Simulation summary

* a-InGaZnO (In:Ga:Zn = 1:3:2), O atom (bonded to 1 Ga and 4 Zn; to 4 Zn without the defect; 3.57 Å from the defect) at interstitial H (charge -1; as H on metal; nearest metals Zn at 1.6 Å, Ga at 2.2 Å, Zn at 2.7 Å, Ga at 2.9 Å and In at 3.0 Å): HSE06 on r2SCAN geometries (remark: such values missed their lab check; a learned potential made the glass; usually not the lowest form at this charge) ¹⁷O quadrupole coupling C_Q (eQV_zz/h) 3.78 MHz
* Mo(EtCp) adsorbed on Mo(110): RPBE//rev-vdW-DF2 (remark: the same calculation in rev-vdW-DF2 missed its lab check) formation energy w.r.t. Mo(s) + CH₄(g) + H₂(g) 8.23 eV
* 3C-SiC:Sb (F-43m, 1.56% of C sites, [Sb] = 7.6×10²⁰ cm⁻³), neutral dopants in a periodic supercell, undoped r2SCAN lattice parameters, without SOC: LAK on r2SCAN geometries (remark: not checked against measurements) EF relative to the CB edge (undoped host, rigid bands, equal number of added electrons) 0.410 eV, electronic density of states at EF from the undoped band structure, rigidly filled with the same number of conduction electrons 3e+21 per eV per cm³
* OH-terminated amorphous SiO₂ (4.1 OH nm⁻²), bis(tert-butylimido)bis(dimethylamido)molybdenum adsorbed on a full inhibitor layer of bis(dimethylamino)dimethylsilane (bound by SiMe2(NMe2)2 + H* → SiC4H12N* + C2H7N; 2.1 per nm²), 1.45 nm² supercell: rev-vdW-DF2//r2SCAN+rVV10 (remark: not checked against measurements; one patch of a glass that a learned potential made; the slab has a lower form) E_ads of the molecule (negative = bound) -0.73 eV
* CO on β-Si₃N₄(0001) with surface coverages of 6.0 NH₂/nm² and 6.0 NH/nm², adsorbed without dissociation, 0.67/nm²: rev-vdW-DF2//r2SCAN+rVV10 (remark: not checked against measurements; at best metastable, as a reacted form is lower in r2SCAN+rVV10) ΔE_ads (negative means binding) -0.14 eV
* dinickel silicide (Pnma), Hᵢ, another low-energy site, H with 3 Ni and 2 Si neighbors, 1.58 Å from the nearest ideal Ni lattice position: r2SCAN+rVV10 on rescaled r2SCAN geometries (remark: not checked against measurements) energy above the r2SCAN ground-state configuration (H coordinated by 5 Ni and 1 Si, ZPE not included) 0.25 eV
* wurtzite-type AlN with gadolinium substituted on 16.7% of the cation sites, (0001) film, -1% biaxial strain, one Al₄₀Gd₈N₄₈ SQS, lowest-barrier unconstrained switching path found, 48 f.u.: HSE06 on r2SCAN+rVV10 geometries (remark: 4f levels left out) calculated E_gap (at the transition state) 4.04 eV
* monoclinic hafnia (P2₁/c), Auᵢ, charge +3, atom: Hf with 7 O at 2.01 to 2.28 Å and 1 Au at 2.64 Å, 2.6 Å from the defect: r2SCAN ΔSCF (remark: such values missed their lab check, which had only other elements; the frozen core may make Hf's shifts 10 to 20% too large) Hf 4f core-level shift relative to the perfect crystal 0.75 eV, initial-state Hf 4f binding-energy shift with respect to the pristine crystal 0.82 eV, final-state term of the Hf 4f CLS (referenced to the defect-free bulk) -0.07 eV
* c-silicon, Nbᵢ, charge +2, spin 3/2, about Td symmetry, nucleus: Si with 4 Si at 2.35 to 2.36 Å, 4.54 Å from the atom with the most spin, mean of 12 alike: r2SCAN on HSE06 geometries (remark: sensitive to the k-mesh; the isotropic part lacks core polarization) Fermi-contact hyperfine coupling a for silicon-29 -1.58 MHz, ²⁹Si dipolar hyperfine coupling T (A∥ = a_iso + 2T) 0.18 MHz
* AlN(101̄0) surface terminated by one NH₂ per top-layer Al and one H per top-layer N, reaction N-AlEt2* + H → N-AlEt* + C2H6 (ligand's removal by a hydrogen atom; following N-H* + AlEt3 → N-AlEt2* + C2H6; the grafted Al is bonded to one N and one NH2 of the surface), 0.93 nm² surface cell: transition-state theory on r2SCAN+rVV10 (remark: not checked against measurements) log rate (base 10, s⁻¹ per free site) with the gas at 1 Torr as the initial state, at 100 °C -2.0, log rate (base 10, s⁻¹ per free site) with the gas at 1 Torr as the initial state, at 200 °C -0.5, log rate (base 10, s⁻¹ per free site) with the gas at 1 Torr as the initial state, at 300 °C 0.5, log rate (base 10, s⁻¹ per free site) with the gas at 1 Torr as the initial state, at 400 °C 1.2, log10(k/s⁻¹) from the adsorbed state at 100 °C 3.0, log10(k/s⁻¹) from the adsorbed state at 200 °C 5.0
* corundum (aluminum oxide), (Hᵢ + V_Al) complex, charge 0, spin 1, about C1 symmetry, nucleus: O with 3 Al at 1.87 to 1.99 Å, with the most spin: DFT-HSE06 (remark: the ground state is unsure) ¹⁷O HFC principal value Aii (lowest in magnitude) 35.6 MHz, ¹⁷O principal hyperfine coupling constant (middle by magnitude) 35.7 MHz, ¹⁷O HFC principal value Aii (greatest in magnitude) -151 MHz, core-polarization contribution to the ¹⁷O isotropic hyperfine coupling constant 52.0 MHz
* decomposition of adsorbed RuH(PF₂)(PF₃) to adsorbed RuH(PF₃) and adsorbed PF₂ on the Ru(0001) surface: r2SCAN+rVV10//rev-vdW-DF2 (remark: this method puts whole depositions too far uphill; a bond is so stretched that an adsorbate may be little more than its pieces; a ligand is bound by another atom than usual) reaction energy for separately adsorbed reactants and products -0.21 eV
* La3Ru8B6 (Fmmm), r2SCAN structure, axes a < b < c: r2SCAN+SOC Fermi velocity averaged over the Fermi surface 2.68 ×10⁵ m/s
* 4H-silicon carbide, (V_C + V_C) complex, C_k–C_k site pair, M(q = +1) = 1 μ_B, M(q = 0) = 0 μ_B: DFT-HSE06 (remark: from an extrapolated curve; such barriers missed their lab check, and real ones can be far lower) classical e⁻ capture barrier (CCD curve crossing, q_initial = +1) 0.45 eV
* SiO₂/Si(110) system with nitrogen incorporation, Si atom (bonded to 3 Si at 2.34 to 2.37 Å; 0.0 Å from the defect's centre; 0.4 Å into the Si from the interface) at a Si dangling bond (backed by three Si, a centre of the Pb family) (charge -1; 0.4 Å into the Si from the interface) in a stack: PBEsol ΔSCF on HSE06 geometries (remark: atoms' shifts narrowly missed their lab check; one small model of the interface; the frozen core made Si's shifts 12% too large in test molecules) ΔEB(Si 2p) referenced to the mean EB inside the Si without the defect -1.38 eV, initial-state contribution to the Si 2p core-level shift relative to the mean line position inside the defect-free Si -1.42 eV, contribution of final-state effects to ΔEB(Si 2p), measured from the mean EB inside the Si without the defect 0.04 eV
* Ag_Al at the Σ5 (310)[001] STGB of CsCl-type NiAl, one impurity atom per 0.78 nm²: DFT-PBEsol (remark: not checked against measurements) Rice-Wang change in work of separation per solute atom, solute at its most stable site on either fracture surface (negative if embrittling) -0.33 eV
* Pca2_1 ZrO₂ (111) slab in vacuum (5 cation layers), Ps along c, 1×2 surface mesh, O²⁻ added to and removed from the positive and negative faces respectively, 1 each per 92 Å² cell: r2SCAN+rVV10 (remark: not checked against measurements) cation Bader charge averaged over cation layer 1 (layer 1 at the positive polar face) 2.64 e, cation Bader charge averaged over cation layer 2 (layer 1 at the positive polar face) 2.67 e, cation Bader charge averaged over cation layer 3 (layer 1 at the positive polar face) 2.68 e, cation Bader charge averaged over cation layer 4 (layer 1 at the positive polar face) 2.68 e, cation Bader charge averaged over cation layer 5 (layer 1 at the positive polar face) 2.64 e
* Mo₃Al (Pm3̄n), Mo-rich by 0.2 at.%: RPBE + dilute-defect thermodynamics (remark: the same calculation in r2SCAN missed its lab check on diffusion in compounds) effective activation energy for Al vacancy-mediated diffusion at 300 °C (formation + migration) 5.74 eV, effective activation energy for Mo vacancy-mediated diffusion at 300 °C (formation + migration) 4.69 eV, Q_eff (300 °C, Al antisite-vacancy pair, formation + migration) 8.19 eV, Q_eff (300 °C, Mo antisite-vacancy pair, formation + migration) 5.44 eV, apparent activation energy for interstitial-mediated diffusion at 300 °C, Al interstitial, formation plus migration 7.75 eV, apparent activation energy for interstitial-mediated diffusion at 300 °C, Mo interstitial, formation plus migration 7.14 eV
* protolytic elimination of CH₄ from Si(CH₃)₄ + HCl to form SiCl(CH₃)₃ in the gas phase: r2SCAN-D4//ωB97X-D3(BJ) enthalpy of reaction at 298 K -117.5 kJ mol⁻¹
* TiN (100), bare, reaction WCl5 → WCl4* + Cl* at a full inhibitor layer of butanethiol (bound by BuSH → C4H9S* + ½ H2; 5.6 per nm²), supercell area 1.78 nm², p_gas = 10 Pa: transition-state theory on optB88-vdW//r2SCAN+rVV10 (remark: not checked against measurements; from a constrained structure, not a true saddle; the inhibitors move aside, over an unknown barrier; the reference layer relaxed to a lower form; the top may be a constrained point on the way into the layer; with estimated vibrations) log10 of the first-order rate constant for reaction of the adsorbed species, in s⁻¹, at 400 °C -8.5
* Nb(CH₃)₃Cl₂ + SiH₄ → Nb(SiH₃)(CH₃)₂Cl₂ + CH₄ (silylation, gas phase): ωB97M-V//ωB97X-D3(BJ) Eckart transmission coefficient for the highest-energy transition state at 100 °C 1.7, Eckart transmission coefficient for the highest-energy transition state at 200 °C 1.4, Eckart transmission coefficient for the highest-energy transition state at 300 °C 1.2, Eckart transmission coefficient for the highest-energy transition state at 400 °C 1.2
* a Si dangling bond (backed by two O and one Si) near the interface of SiO2 on Si0.75Ge0.25(110) strained to Si, 1.4 Å into the amorphous SiO2 from interface 1, total charge 0, reaction: Si• + NH3 → Si-NH2 + H: DFT-r2SCAN (remark: one path at one site in one model; the released atom ends up bonded, not free; an end point may not be fully relaxed; the path dips below its end; not checked against measurements) final-state energy on the reaction path, measured from the unreacted neutral dangling bond and isolated NH₃ -0.28 eV
* a-InGaZnO (In:Ga:Zn = 2:1:2), O atom (bonded to 1 In, 1 Ga and 1 Zn; 3.27 Å from the defect) at an O vacancy (charge +2; the missing O was bonded to 2 Ga and 1 Zn; nearest metals Zn at 2.1 Å, Ga at 2.3 Å, Ga at 2.8 Å, Zn at 3.1 Å and In at 3.1 Å): DFT-r2SCAN (remark: such values missed their lab check; a learned potential made the glass) ¹⁷O quadrupole coupling C_Q (eQV_zz/h) 4.00 MHz, quadrupole asymmetry parameter η 0.86
* B-Y co-doped h-BN-like AlN (16.7% B, 16.7% Y of cation sites), constrained to be planar, unstressed, disorder represented by a single Al₃₂B₈Y₈N₄₈ quasirandom cell: HSE06 on r2SCAN+rVV10 geometries (remark: not checked against measurements) ΔE relative to wurtzite 264.3 meV per formula unit
* IGZO (P2/m), (Oᵢ + Hᵢ) complex, cations ordered, energetically most favourable configuration at each charge: DFT-r2SCAN (remark: not checked against measurements) lowest principal value of the force dipole tensor at defect charge q = +1, Fermi level at the top of the valence band (positive when it dilates the crystal) 9.7 eV, middle eigenvalue of the elastic dipole tensor, charge state +1, EF at the valence band maximum (positive for lattice expansion) 15.1 eV, maximum eigenvalue of the elastic dipole tensor Pij for q = +1 and EF = E_VBM (positive = expansive) 23.2 eV
* the gas-phase reaction ZnCl(NHEt) → ZnHCl + HN=CHMe: transition-state theory on r2SCAN-D4//PBE0-D3(BJ) (remark: not checked against measurements) log10 k∞ (s⁻¹) at 200 °C -5.0, log10 k∞ (s⁻¹) at 300 °C -1.9, log10 k∞ (s⁻¹) at 400 °C 0.4
* one added water molecule (whole or as two hydroxyls) in amorphous In-Ga oxide (In:Ga = 3:1), mean over sites beside voids, Fermi level at the conduction band minimum, against water vapour: HSE06 (relaxed in HSE06) (remark: a learned potential made the glass; not checked against measurements, and a related check on crystals missed; without dispersion) formation energy (charge 0, as two hydroxyls) -0.83 eV, formation energy (charge 0, as a whole molecule) -0.19 eV
* amorphous In-Ga oxide (In:Ga = 1:5), Ga atom (bonded to 5 O; 2.54 Å from the defect) at interstitial H (charge +1; as a hydroxyl; nearest metals Ga at 2.5 Å, Ga at 2.5 Å, Ga at 2.7 Å, Ga at 2.8 Å and Ga at 3.1 Å): HSE06 on r2SCAN geometries (remark: such values missed their lab check; a learned potential made the glass) ⁷¹Ga C_Q 11.0 MHz
* step in which adsorbed CH₂ and adsorbed O react to give adsorbed CH and adsorbed OH on Pt(111): rev-vdW-DF2 TS C···H distance (bond cleavage) 1.34 Å, TS H···O distance (bond formation) 1.30 Å, modulus of the imaginary harmonic frequency of the transition structure on a rigid slab 1549 1/cm, net atomic Bader charges summed over the adsorbate in the transition state -0.63 e, ZPVE correction to the forward barrier height -0.15 eV
* bare C54-TiSi2(001), Cl atom (bonded to Si) of intact adsorbed SiHCl3, coverage 0.64 per nm²: PBEsol ΔSCF on r2SCAN+rVV10 geometries (remark: its lab check passed, but had no case like this; the thin slab distorts; the surface is metastable, as it has a lower form; at best metastable, as a reacted form is lower; a charge-transfer final state, so the main line may lie higher) binding energy Eb of the chlorine 2p3/2 level with respect to the Fermi energy after calibration to one experimental line 200.97 eV
* amorphous gallium-zinc oxide (1:1 Ga:Zn), Zn atom (neighbours O at 1.93, 1.94 and 1.97 Å; nearest metal Ga at 3.09 Å; 1.9 Å from the defect) at an O vacancy (charge +1; the missing O was bonded to 2 Ga and 1 Zn; nearest metals Ga at 1.9 Å, Zn at 1.9 Å, Ga at 2.5 Å, Zn at 3.0 Å and Ga at 3.4 Å): DFT-r2SCAN (remark: a learned potential made the glass; this form is never the stable one in HSE06) local s spin magnetization inside the PAW sphere 0.023 electrons, p-electron spin moment of the atom within its PAW sphere 0.034 electrons, d component of the site-projected spin magnetisation (PAW sphere) 0.011 electrons
* Pd on Ta's site in amorphous Ta4N5, mean over sites: DFT-r2SCAN (remark: not checked against measurements; a learned potential made the glass; some hops differ from the host atom's; sites were chosen for an easy hop of the host's atom) dopant–vacancy pair binding energy, adjacent Ta vacancy, positive if attractive -0.67 eV